Computed values

[r2SCAN + Boltzmann transport with a constant mean free path] In3Te4 (R-3m, #166), at the r2SCAN equilibrium geometry (remark: not checked against measurements; without dispersion, so weakly bound layers or chains may lie too far apart): transverse ordinary magnetoresistance Δρ/ρ0 (three-axis mean, B × mean free path = 100 T·nm) = 0.92 %, transverse ordinary magnetoresistance Δρ/ρ0 (three-axis mean, B × mean free path = 1000 T·nm) = 58 %, longitudinal orbital MR ratio [ρ(B) − ρ(0)]/ρ(0) at Bℓ = 100 T nm, three-axis mean = 0.14 %, longitudinal orbital MR ratio [ρ(B) − ρ(0)]/ρ(0) at Bℓ = 1000 T nm, three-axis mean = 5.4 %
[r2SCAN + Boltzmann transport with a constant mean free path] Lu3Ni8Al (P63/mmc), r2SCAN structure (remark: not checked against measurements): transverse ordinary magnetoresistance Δρ/ρ0 (three-axis mean, B × mean free path = 100 T·nm) = 4.9 %, transverse ordinary magnetoresistance Δρ/ρ0 (three-axis mean, B × mean free path = 1000 T·nm) = 88 %, longitudinal orbital MR ratio [ρ(B) − ρ(0)]/ρ(0) at Bℓ = 100 T nm, three-axis mean = 2.5 %, longitudinal orbital MR ratio [ρ(B) − ρ(0)]/ρ(0) at Bℓ = 1000 T nm, three-axis mean = 29 %